Calculated properties

At the r2SCAN meta-GGA level, Li2MoO3(TeO3) in P21/c shows a mean phonon frequency (Li) of 348 cm-1, a mean phonon frequency (Mo) of 279 cm-1, a mean phonon frequency (Te) of 181 cm-1 and a mean phonon frequency (O) of 438 cm-1.
At the r2SCAN meta-GGA level, CrP4 in C2/c shows a mean phonon frequency (Cr) of 265 cm-1 and a mean phonon frequency (P) of 335 cm-1.
According to r2SCAN+rVV10, ordered AlSb0.75As0.25 in P-43m, No. 215 has a mean phonon frequency (Al) of 283 cm-1, a mean phonon frequency (Sb) of 123 cm-1 and a mean phonon frequency (As) of 163 cm-1.
According to r2SCAN+rVV10, Tb7MnBr12 in R-3 has a mean phonon frequency (Tb) of 105 cm-1, a mean phonon frequency (Mn) of 201 cm-1 and a mean phonon frequency (Br) of 102 cm-1.
According to r2SCAN meta-GGA, ZrMn2 in P63/mmc, No. 194 has a mean phonon frequency (Zr) of 155 cm-1 and a mean phonon frequency (Mn) of 192 cm-1.
At the r2SCAN+rVV10 level, BaAsF in Cmcm, No. 63 shows a mean phonon frequency (Ba) of 98 cm-1, a mean phonon frequency (As) of 121 cm-1 and a mean phonon frequency (F) of 224 cm-1.
At the r2SCAN+rVV10 level, Ba3AlP3 in Cmce, No. 64 shows a mean phonon frequency (Ba) of 80 cm-1, a mean phonon frequency (Al) of 293 cm-1 and a mean phonon frequency (P) of 210 cm-1.
According to r2SCAN meta-GGA, SrBiVO5 in P-1, No. 2 has a mean phonon frequency (Sr) of 132 cm-1, a mean phonon frequency (Bi) of 107 cm-1, a mean phonon frequency (V) of 420 cm-1 and a mean phonon frequency (O) of 404 cm-1.
According to r2SCAN meta-GGA, gallium tantalate in Cmmm, No. 65 has a mean phonon frequency (Ga) of 219 cm-1, a mean phonon frequency (Ta) of 173 cm-1 and a mean phonon frequency (O) of 470 cm-1.
At the r2SCAN+rVV10 level, ordered Sr0.75Ca0.25Te in Cmmm, No. 65 shows a mean phonon frequency (Sr) of 109 cm-1, a mean phonon frequency (Ca) of 146 cm-1 and a mean phonon frequency (Te) of 90 cm-1.
At the r2SCAN+rVV10 level, Ag2CdSnTe4 in I-42m shows a mean phonon frequency of 100 cm-1, a Debye temperature of the mean phonon frequency of 193 K, a widest phonon gap of 24 cm-1, a zero point energy of 18.7 meV/atom and an isochoric specific heat at 298 K of 0.203 J/(g K).
According to r2SCAN meta-GGA, BaLa(BO3)2 in C2/c, No. 15 has a mean phonon frequency (Ba) of 78 cm-1, a mean phonon frequency (La) of 102 cm-1, a mean phonon frequency (B) of 825 cm-1 and a mean phonon frequency (O) of 406 cm-1.